DFT results

crystal & space group & system & method & remark & result & lab value \\
\hline
MgCd$_2$ZnSe$_4$ & Pm & at 0.5 GPa & r2SCAN+D3(BJ) & - & average ε$_∞$ 5.718; mean long-wavelength refractive index 2.391 & - \\
Na$_2$YAgI$_6$ & R3 & - & PBEsol & - & average ε$_∞$ 4.095; mean long-wavelength refractive index 2.023; n$_e$ − n$_o$ -0.134 & - \\
Ca4PBiBr2 & P2/m & - & PBEsol & doubtful: two programs disagree under PBEsol & average ε$_∞$ 7.101; mean long-wavelength refractive index 2.665 & - \\
LiCu$_3$TiTe$_4$ & P$\bar{4}$3m & - & HLE16 & - & average ε$_∞$ 7.010; mean long-wavelength refractive index 2.648; n$_e$ − n$_o$ 0.000 & - \\
Mg4HgSSe4 & R3m & - & PBEsol & doubtful & average ε$_∞$ 5.953; mean long-wavelength refractive index 2.440 & - \\
Cu$_5$AuAs$_2$ & I4/mmm & - & r2SCAN & doubtful & average ε$_∞$ 8.172; mean long-wavelength refractive index 2.859 & - \\
ZnCN$_2$ & I$\bar{4}$2d & -1.5% uniaxial strain along [110], other dimensions held & r2SCAN+D3(BJ)-ATM & - & average ε$_∞$ 3.489; mean long-wavelength refractive index 1.868 & - \\
Na$_2$Bi$_2$O$_2$SSe & P4mm & +1.5% uniaxial strain along [001], other dimensions held & PBEsol & - & average ε$_∞$ 8.308; mean long-wavelength refractive index 2.882 & - \\
BeCdZn$_2$Se$_4$ & R3m & - & r2SCAN+D3(BJ)-ATM & - & average ε$_∞$ 6.257; mean long-wavelength refractive index 2.501 & - \\
CdSn$_2$O$_5$ & Cmcm & - & PBEsol & doubtful & average ε$_∞$ 4.597; mean long-wavelength refractive index 2.144 & - \\
Y2SnSe4 & C2/m & - & PBEsol & doubtful & average ε$_∞$ 9.794; mean long-wavelength refractive index 3.130 & - \\
BaCaCdAs2 & Cmc21 & - & PBEsol & doubtful & average ε$_∞$ 11.39; lattice thermal conductivity (κ$_{xx}$ + κ$_{yy}$ + κ$_{zz}$)/3 at 300 K 1.906 W/mK; average lattice thermal conductivity of the isotopically pure crystal at 300 K 1.915 W/mK; mean long-wavelength refractive index 3.374 & - \\
BSiSbN$_4$ & R3 & - & PBEsol & - & average ε$_∞$ 4.257; mean long-wavelength refractive index 2.063; n$_e$ − n$_o$ 0.018; lowest ω$_{opt}$(Γ) (< 0 if imaginary) -34.94 cm^-1 & - \\
Al$_4$PAsSb$_2$ & Pmm2 & - & PBEsol & doubtful & average ε$_∞$ 10.77; mean long-wavelength refractive index 3.282 & - \\
Rb$_2$Pd$_3$Se$_4$ & Fmmm & - & r2SCAN+D3(BJ) & doubtful & average ε$_∞$ 7.175; mean long-wavelength refractive index 2.679 & - \\
PbCd$_4$TeSe$_4$ & Cm & - & r2SCAN & - & average ε$_∞$ 6.831; mean long-wavelength refractive index 2.614 & - \\
Na$_2$CuAg$_3$Cl$_6$ & C2 & -3.6% biaxial strain in the (100) plane & PBEsol & doubtful & average ε$_∞$ 3.601; mean long-wavelength refractive index 1.898 & - \\
CdZn$_5$S$_4$Se$_2$ & P3m1 & +6.75% shear strain between [0001] and [11-20] & PBEsol & doubtful & average ε$_∞$ 6.625; mean long-wavelength refractive index 2.574 & - \\
SiO$_2$ & Cc & - & r2SCAN+D3(BJ) & - & average ε$_∞$ 2.145; mean long-wavelength refractive index 1.464 & refractive index = 1.47 (tridymite, at 589 nm, average over directions); SiO2 (amorphous): electronic permittivity = 2.15 (high-frequency dielectric constant) \\
InGa$_2$Al$_3$N$_6$ & P3m1 & - & GAM & - & average ε$_∞$ 5.179; mean long-wavelength refractive index 2.276 & - \\
RbKAuAs & Ama2 & at 3 GPa & r2SCAN & doubtful & average ε$_∞$ 6.789; mean long-wavelength refractive index 2.606 & - \\
HfSiC2 & Cm & - & PBEsol & doubtful & average ε$_∞$ 11.94; mean long-wavelength refractive index 3.456 & - \\
Ag2CdSiS4 & Pmn21 & +2.4% biaxial strain in the (010) plane & PBEsol & doubtful & average ε$_∞$ 6.891; mean long-wavelength refractive index 2.625 & - \\
CaMgH$_2$N$_2$ & Pnnm & - & SOGGA & - & average ε$_∞$ 5.127; mean long-wavelength refractive index 2.264 & - \\
Mg2CdZnSe3S & Amm2 & - & r2SCAN & - & average ε$_∞$ 5.035; mean long-wavelength refractive index 2.244 & - \\
Rb$_2$TlInTe$_2$ & Pm & - & PBEsol & doubtful & average ε$_∞$ 7.363; mean long-wavelength refractive index 2.713 & - \\
NaGaGeSe$_2$S$_2$ & C2 & - & PBEsol & - & average ε$_∞$ 5.580; mean long-wavelength refractive index 2.362 & - \\
Ta$_2$O$_5$ & C2/m & - & PBEsol & doubtful: a label or description may not fit the structure that was computed & average ε$_∞$ 3.749 & Ta2O5 (phase not stated): electronic permittivity = 4.84 (refractive index squared) \\
Na$_3$BrI$_2$ & I4/mmm & - & r2SCAN & - & average ε$_∞$ 3.014; mean long-wavelength refractive index 1.736; n$_e$ − n$_o$ -0.007 & - \\
Fr2TlInI6 & Fm-3m & - & r2SCAN & - & average ε$_∞$ 4.673; mean long-wavelength refractive index 2.162; n$_e$ − n$_o$ 0.000 & - \\
Bi$_3$SbSi$_2$O$_{10}$ & P1 & - & r2SCAN & - & average ε$_∞$ 4.442; mean long-wavelength refractive index 2.108 & - \\
Sc$_2$GaAlN$_4$ & P2/m & - & PBEsol & doubtful & average ε$_∞$ 8.438; mean long-wavelength refractive index 2.905 & - \\